Computed values

1. ScHfMo4 [F-43m]: r2SCAN CIELAB lightness L* 85, color coordinate a* -3, CIELAB b* (+ yellow, − blue) 3, chroma (C*_ab) 5
2. Na2CoGaO4 [R-3m]: r2SCAN+U shifted to the HSE06 gap photon energy at which the direct absorption coefficient reaches 1 μm⁻¹ 4.38 eV, computed offset of the absorption onset above the band gap 0.12 eV, photon energy at which the direct absorption coefficient reaches 10 μm⁻¹ 4.49 eV, 589 nm absorption coefficient due to k-conserving transitions 0.00 per μm, maximum theoretical PV efficiency for a 0.5-micrometer-thick absorber (direct absorption only) 0.0 %
3. C17H14Cu2I2NP [P-1]: r2SCAN+rVV10 mean Bader effective charge Q_B of N -1.31 e, mean Bader effective charge Q_B of H 0.06 e, mean Bader effective charge Q_B of Cu 0.38 e, mean Bader effective charge Q_B of C -0.07 e, mean Bader effective charge Q_B of P 1.81 e, mean Bader effective charge Q_B of I -0.45 e
4. SbTeCl [P63mc]: r2SCAN + SOC r2SCAN band gap with spin-orbit coupling 0.93 eV
5. MgPd3Au2 [P-62m]: r2SCAN real part of the dielectric function at 633 nm -6.1, ε_2 at 633 nm 17
6. K3PuZr2Te6 [C2/m]: r2SCAN+rVV10 mean atomic volume 33.0 A^3/atom
7. CsSrZnCl5 [C2/c]: r2SCAN + SOC valence-band spin splitting Δ_v 0.00 meV, linear spin-splitting coefficient for holes 0.00 eV Å, SOC-induced conduction-band spin splitting 0.00 meV, spin-splitting parameter α of the conduction band 0.00 eV Å
8. WO2(TeO3) [Cc]: r2SCAN mean atomic volume 14.1 A^3/atom